{"compound": "NiAl2", "space_group": "P-3m1", "system": "-0.8% uniaxial strain parallel to [0001]", "method": "PW91", "remark": "doubtful", "average band velocity magnitude at EF [10⁵ m/s]": 5.833}
{"compound": "Ti2MnRh", "space_group": "P4/mmm", "method": "DFT-PBEsol", "average band velocity magnitude at EF [10⁵ m/s]": 3.323}
{"compound": "AgScO2", "space_group": "P4/mmm", "method": "PBE+D3(BJ)", "average band velocity magnitude at EF [10⁵ m/s]": 2.140, "C11 [GPa]": 329.2, "C12 [GPa]": 139.0, "C13 [GPa]": 26.48, "C33 [GPa]": 88.54, "C44 [GPa]": -13.89}
{"compound": "B2 PdCu", "method": "DFT (r2SCAN)", "average band velocity magnitude at EF [10⁵ m/s]": 4.368}
{"compound": "TiN", "space_group": "P63/mmc", "method": "DFT (r2SCAN)", "remark": "doubtful", "average band velocity magnitude at EF [10⁵ m/s]": 3.629}
{"compound": "TaNbC2", "space_group": "P4/mmm", "method": "DFT-PBE", "remark": "doubtful", "average band velocity magnitude at EF [10⁵ m/s]": 8.479}
{"compound": "rock-salt SnP", "space_group": "Fm-3m", "method": "DFT (LDA)", "remark": "doubtful", "average band velocity magnitude at EF [10⁵ m/s]": 14.31}
{"compound": "Ag2PdAl", "space_group": "P3m1", "system": "at 2.5 GPa", "method": "DFT (LDA)", "remark": "doubtful", "average band velocity magnitude at EF [10⁵ m/s]": 8.657}
{"compound": "L12 Fe3Ni", "space_group": "Pm-3m", "method": "revTPSS", "remark": "doubtful", "average band velocity magnitude at EF [10⁵ m/s]": 2.647}
{"compound": "TaN", "space_group": "P63/mmc", "method": "DFT-PBEsol", "remark": "doubtful", "average band velocity magnitude at EF [10⁵ m/s]": 5.358, "energy difference ΔE with respect to the wurtzite phase [meV per atom]": -231.4}
{"compound": "CeMg", "space_group": "Pm-3m", "system": "+2.4% uniaxial strain parallel to [001]", "method": "PW91", "average band velocity magnitude at EF [10⁵ m/s]": 0.805, "E_strain [meV per atom]": 1.070, "σ_uniaxial (tensile > 0) [GPa]": 0.465}
{"compound": "L12 FePt3", "method": "DFT-PBEsol", "remark": "not the ground state", "average band velocity magnitude at EF [10⁵ m/s]": 3.146, "degree of spin polarisation around EF [%]": -38.38, "largest local magnetic moment (spin contribution) [Bohr magnetons]": 3.197, "Drude plasma energy ħω_p averaged over directions [eV]": 5.857, "ρ × λ (directional average) [10⁻¹⁶ Ω m²]": 7.493, "measured": "ordered moment = 3.3 μB (for Fe)"}
{"compound": "hcp Mg", "system": "-3.6% biaxial strain parallel to (11-20)", "method": "DFT (LDA)", "remark": "doubtful", "average band velocity magnitude at EF [10⁵ m/s]": 9.771}
{"compound": "NbMo2", "space_group": "P-3m1", "system": "+2.4% biaxial strain in the (0001) plane", "method": "DFT-PBEsol", "remark": "doubtful", "average band velocity magnitude at EF [10⁵ m/s]": 7.402, "E_strain [meV per atom]": 18.57}
{"compound": "Bi", "space_group": "Pmma", "system": "Pmma before structural optimization", "method": "DFT-PBE", "average band velocity magnitude at EF [10⁵ m/s]": 15.11}
{"compound": "4H-Cu", "space_group": "P63/mmc", "method": "DFT (LDA)", "average band velocity magnitude at EF [10⁵ m/s]": 9.969}
{"compound": "CoCu2In", "space_group": "P4/mmm", "method": "DFT-PBEsol", "average band velocity magnitude at EF [10⁵ m/s]": 3.349}
{"compound": "MnS", "space_group": "P63/mmc", "system": "at 10 GPa", "method": "DFT-PBE", "average band velocity magnitude at EF [10⁵ m/s]": 2.592, "largest local magnetic moment (spin contribution) [Bohr magnetons]": 2.781, "measured": "MnS (α, Fm-3m) at ambient pressure: ordered moment = 5 μB (for Mn, low temperature, neutron diffraction)"}
{"compound": "Cu3Au-type Ag3Au", "method": "WC", "remark": "doubtful", "average band velocity magnitude at EF [10⁵ m/s]": 10.78}
{"compound": "HfZrCSe", "space_group": "R3m", "system": "+2.4% biaxial strain in the (0001) plane, other dimensions held", "method": "DFT-PBEsol", "remark": "doubtful", "average band velocity magnitude at EF [10⁵ m/s]": 5.102}
{"compound": "TaTiRu2", "space_group": "P4/mmm", "system": "+1.5% [110]/[001] shear strain", "method": "DFT-PBEsol", "average band velocity magnitude at EF [10⁵ m/s]": 3.403, "E_strain [meV per atom]": 0.979, "shear stress σs [GPa]": 1.426}
{"compound": "InGaS2", "space_group": "P4/mmm", "method": "PW91", "remark": "doubtful", "average band velocity magnitude at EF [10⁵ m/s]": 7.556}
{"compound": "TiMoN2", "space_group": "P-3m1", "system": "cell parameters taken from HfMoN2", "method": "DFT-PBE", "remark": "doubtful", "average band velocity magnitude at EF [10⁵ m/s]": 3.033}
{"compound": "B2 CoAl", "method": "DFT-PBEsol", "remark": "doubtful", "average band velocity magnitude at EF [10⁵ m/s]": 2.924}